Computed values

With r2SCAN, we obtain for Zr2TiAgN [P4/mmm] a largest sphere-integrated spin magnetic moment of 0.45 μ_B. Calculations on antiperovskite TlTi3C with r2SCAN yield a real part of the dielectric constant at a wavelength of 633 nm of 16 and an imaginary part of the relative permittivity at 633 nm of 18. With r2SCAN, we obtain for hilgardite-type Pb2B5O9Br an elastic tensor component C11 of 136 GPa, an elastic tensor component C12 of 24.9 GPa, an elastic tensor component C13 of 41.2 GPa, an elastic tensor component C22 of 119 GPa, an elastic tensor component C23 of 54.2 GPa and an elastic tensor component C33 of 188 GPa. Calculations on Zr4Sc2C3S3 [C2/c, #15] with r2SCAN yield a scandium 3d density of states at the Fermi energy per eV per scandium atom of 0.48, a zirconium 4d density of states at the Fermi energy per eV per zirconium atom of 0.72, a carbon 2p density of states at the Fermi energy per eV per carbon atom of 0.081 and a sulfur 3p density of states at the Fermi energy per eV per sulfur atom of 0.063. With r2SCAN, we obtain for Ga4Cu3RhSr2 [P-4m2, #115] a (ρλ)_max (worst transport axis) of 27.3 ×10⁻¹⁶ Ω m². With r2SCAN+U shifted to the HSE06 gap, we obtain for VNaK2OF5 [I4mm, #107] a n(E ⊥ c) at 589 nm of 1.48 and a n (E ∥ c, λ = 589 nm) of 1.65. With r2SCAN, we obtain for CsMnH3 [P63/mmc] a Cs-site Vzz of 4.82 ×10²¹ V/m², a ηQ(Cs) of 0.01, a magnitude of e²qQ/h at the Cs site of 0.400 MHz, a highest nuclear quadrupole resonance frequency of cesium of 0.086 MHz, a Mn-site Vzz of -3.68 ×10²¹ V/m² and a ηQ(Mn) of 0.00. Calculations on PtEu2Si3 [P6/mmm, #191] with r2SCAN yield an average net Bader charge per Eu atom of 1.40 e, an average net Bader charge per Pt atom of -1.70 e and an average net Bader charge per Si atom of -0.37 e. With r2SCAN+U, we obtain for Mo2InYO8 [P-3m1, #164] an elastic tensor component C11 of 72.6 GPa, an elastic tensor component C12 of 38.2 GPa, an elastic tensor component C13 of 18.6 GPa, an elastic tensor component C33 of 37.1 GPa, an elastic tensor component C44 of 10.1 GPa and an elastic tensor component C14 of -2.4 GPa. Calculations on Np2LaBa3O9 [Cm, #8] with r2SCAN shifted to the HSE06 gap yield a nb(589 nm) of 2.05, an index of refraction at 41° to the a-axis for a wavelength of 589 nm of 2.05 and a refractive index n for 589 nm light polarised at 41° to the c axis of 2.13. With r2SCAN+U, we obtain for FeTe2O5 [Pna21, #33] a G of 29.7 GPa, an elastic modulus of 77.3 GPa, a ν of 0.30, a ρ_calc of 5.40 g cm⁻³, a K of 64.0 GPa and an elastic anisotropy (universal index) of 0.39. With r2SCAN+U, we obtain for VBa2OF6 [Cc, #9] a magnetic moment of 0.10 Bohr magnetons per atom. With r2SCAN, we obtain for YCu3Ga4 [P4/mmm] a plasma frequency of 6.59 eV, a Fermi-surface rms average of vF of 8.54 ×10⁵ m/s, a resistivity–mean free path product (ρλ) of 10.2 ×10⁻¹⁶ Ω m², a lowest plasma frequency ωp of 4.63 eV, a largest principal value of ωp of 7.38 eV and a resistivity scaling figure of merit ρλ for the best axis of 8.14 ×10⁻¹⁶ Ω m². With r2SCAN, we obtain for Zr3Lu4O12 [P-1, #2] a mean Lu Bader volume of 11.7 Å³, a mean Zr Bader volume of 10.3 Å³ and a mean O Bader volume of 13.6 Å³. With r2SCAN, we obtain for Sr4Ag3In [Pmm2] (remark: metallic, and in good metals electrons carry most of the heat) a ratio of bulk modulus to shear modulus of 2.33, a longitudinal sound velocity vL of 3.02 km/s, a shear sound velocity of 1.58 km/s, an average acoustic velocity of 1.76 km/s, a Debye temperature of 164 K and a minimum lattice thermal conductivity of 0.34 W m-1 K-1. With r2SCAN, we obtain for Zr2NH2 [P-3m1, #164] a shortest Zr–H distance of 2.07 Å and a shortest Zr–N distance of 2.29 Å.